First-principles data

CuRhO₂(101̄4) (R3̄m)/aluminum phosphide (110) (F4̄3m) interface; r2SCAN+rVV10 with HSE06 band edges; ΔE_v (CuRhO₂ relative to AlP) -0.261 eV; ΔE_c (CuRhO₂ relative to AlP) -0.235 eV
thorium tetrachloride (101) (I4₁/amd)/barium stannate (110) (Pm3̄m) interface; r2SCAN+rVV10 with HSE06 band edges; ΔE_v (ThCl₄ relative to BaSnO₃) -0.239 eV; ΔE_c (ThCl₄ relative to BaSnO₃) 2.26 eV
Bi₂Al₄O₉(100) (Pbam) deposited on copper indium diselenide (110) (I4̄2d); r2SCAN+rVV10; ideal work of separation (W_sep) 0.676 J/m^2; shortest interatomic distance across the interface 1.85 Å; interface dipole -1.87 eV
zinc silicate (123̄1̄) (R3̄) deposited on antimony telluride (0001) (R3̄m), fit 2; r2SCAN+rVV10; ideal work of separation (W_sep) 0.450 J/m^2; shortest interatomic distance across the interface 2.56 Å; interface dipole 1.04 eV
Mo₃Ge(110) (Pm3̄n) deposited on tungsten carbide (112̄0) (P6̄m2); r2SCAN+rVV10; ideal work of separation (W_sep) 5.45 J/m^2; shortest interatomic distance across the interface 1.95 Å; ΔΦ (Mo₃Ge relative to WC) -0.825 eV
hafnium oxide–nickel antimonide interface; r2SCAN meta-GGA (remark: a learned potential made the glass; this method failed a lab check: effective work function on HfO₂); effective metal work function 4.81 eV
magnesium(0001) (P6₃/mmc) deposited on ScPdSb(110) (F4̄3m); r2SCAN+rVV10 (remark: this method failed a lab check: work of separation); ideal work of separation (W_sep) 1.56 J/m^2
cobalt disilicide (110) (Fm3̄m) deposited on cadmium selenide (110) (F4̄3m); r2SCAN+rVV10 with HSE06 band edges (remark: this method failed a lab check: a barrier's change between two metals on one substrate); n-type SBH -0.195 eV; p-type SBH 1.59 eV